Computed values

PBEsol on HSE06 geometries run on h-BN [P63/mmc], O on N's site next to a vacancy of B, at the measured lattice, charge -1, spin 1/2, about C2v symmetry, nucleus: B with 3 N at 1.39 to 1.47 Å, 1.39 Å from the atom with the most spin, mean of 2 alike finished: a_iso(¹¹B) = -3.94 MHz, A_dip(¹¹B) (A∥ = A_iso + 2A_dip) = 3.21 MHz, nuclear quadrupole coupling constant of ¹¹B = 3.34 MHz, atomic spin population (Voronoi partitioning) = 0.001 electrons